Calculated properties

Co3InN in Pm-3m / DFT (PBEsol) / softest optical mode frequency at q = 0 (negative if unstable) 162.8 cm^-1
TiNi in Pnma, on the lattice of TiIr / DFT (r2SCAN) / avg. NN distance rNN 2.473 angstrom / ⟨dNN⟩ (Ni site, 11-fold coordination) 2.716 angstrom
Cu2ZnSnSe4 in P-42m / rev-vdW-DF2 / ΔEf -0.37 eV atom⁻¹ [experiment: Cu2ZnSnSe4 (I-4): formation enthalpy -391.91 kJ/mol (298 K, calorimetry from elements)]
BaCdSn in Imm2 / DFT (PBEsol) (remark: without LO-TO splitting) / top zone-centre optical mode 134 cm^-1
scandium digermanide (ScGe2) in Cmcm, biaxial ε∥ = +2%, (001) plane / DFT (r2SCAN) / maximum distance from Sc to its first-shell neighbors 3.133 angstrom / lattice strain perpendicular to the (001) planes -1.168 %
GaRu3Sc2 in Cmmm / HSE12s / electronic density of states near the Fermi level (within about 0.2 eV) 0.503 states/eV per atom
Ga8N5P3 in P3m1 / PET-OMat-S (machine-learned potential) / volume 14.8 Å³ per atom
Al4CuPt in R-3m / DFT (PBEsol) / intrinsic resistivity at 300 K 6.8 μΩ-cm